Calculated properties

ferroelectric NbLiO3, Ru substituting for Li (Ru_{Li})
functional: DFT-HSE06
E_ZPL (hole capture, initial charge +2): 2.62 eV
structural relaxation energy after a defect of charge +2 captures a hole: 1.02 eV
mean energy of the phonons coupled to hole capture by a centre of charge +2: 70 meV
lower bound on the Huang–Rhys factor S for hole capture in charge state +2: 14.6
ΔE_b (classical, nonradiative hole capture, q = +2): 0.63 eV
PL peak position for radiative hole capture by the +2 charge state: 1.60 eV

gas-phase dissociation GaMe(NMe2) → Ga(NMe2) + CH3
functional: B2GP-PLYP-D3(BJ)//ωB97X-D3(BJ)
remark: not checked against measurements
D_0: 1.06 eV

SrTiO3 perovskite, (110) film clamped to the lattice of LaNiO3, space group Imm2
functional: HSE06 on r²SCAN+rVV10 geometries
remark: not checked against measurements
theoretical band gap: 3.51 eV

the gas-phase reaction MoOF4 + Si(OCH3)(OSiH3)3 → MoO(CH3O)F3 + SiF(OSiH3)3, second reactant: a molecular model of a methoxy group; surface modeled: silica
functional: r²SCAN-D4//ωB97X-D3(BJ)
remark: not checked against measurements
enthalpy of the singlet transition state relative to the separated reactants at 298 K: -3.2 kJ mol⁻¹

Au (space group Fm-3m)
functional: RPBE on rescaled r²SCAN geometries
remark: not checked against measurements
area-normalised bulk conductance in the ballistic limit ([1-21] direction, 300 K): 0.836 ×10¹⁵ S/m²

dissociation of adsorbed SiCl4 into adsorbed SiCl3 and Cl on N-covered, Si-terminated tetragonal MoSi2(112) (7.3 N nm⁻²), simulation cell of 1.24 nm² in the surface plane
functional: RPBE//rev-vdW-DF2
remark: the surface itself rearranges; the layer rearranges into a lower form than its reference; the layer has a lower arrangement that the search missed; may include a further rebuilding of the surface
reverse activation energy relative to the separately adsorbed products: 1.74 eV

a-TiO2 slab with 4.1 surface OH per nm², reaction O-H* + HfCl4 → O-HfCl3* + HCl at a full inhibitor layer of 3-hexyne (bound by hexyne + H* → C6H11*; 2.7 per nm²), A = 1.46 nm², P = 10 Pa
functional: transition-state theory on r²SCAN+rVV10
remark: not checked against measurements; a higher saddle may lie on the way; an unconfirmed saddle; one patch of a glass that a learned potential made; the rate leaves out the wait in a deeper state, so may be far too fast; the separated products may be too high; with estimated vibrations
log10 of the site-normalised net rate (s⁻¹) at 150 °C, parallel reactions not considered: -1.8
log10 of the site-normalised net rate (s⁻¹) at 250 °C, parallel reactions not considered: 1.6
log10 of the site-normalised net rate (s⁻¹) at 350 °C, parallel reactions not considered: 3.7

Cl⁺ fragment ion production via e⁻ + CFCl2 → CFCl + Cl⁺ + 2e⁻ in the gas phase
functional: ωB97M-V//ωB97X-D3(BJ)
remark: not checked against measurements
thermochemical onset at 0 K: 15.47 eV